Q: What does HSE12+SOC give for Ti3W3Al2C4 in P3m1?
A: The mean density of states in a window of roughly ±0.4 eV centred on EF is 0.326 states/eV per atom.

Task: estimate the DFT-r2SCAN result for a neutral Nb monovacancy in tetragonal NbPt3 in I4/mmm (36-atom simulation cell).
Answer: mean density of states in a window of roughly ±0.4 eV centred on EF 0.588 states/eV per atom

Q: What does DFT-HSE06 give for a Ti substitutional on Ca (next to 3 Ca, 1 Mg and 12 Pd) in rhombohedral Ca3MgPd8 in R3m (1 of 12 replaced)?
A: The mean density of states in a window of roughly ±0.4 eV centred on EF is 0.402 states/eV per atom, the near-EF spin polarization is 1.64 %, the M_tot per cell is 1.675 μB and the highest spin magnetic moment among all atomic sites is 1.205 μB.

Task: estimate the mBEEF result for a Co substitutional on Al in tetragonal Ni2AlO4 in I4_1/amd (1 of 4 replaced).
Answer: mean density of states in a window of roughly ±0.4 eV centred on EF 0.387 states/eV per atom, near-EF spin polarization 95.30 %, M_tot per cell 14 μB and highest spin magnetic moment among all atomic sites 2.379 μB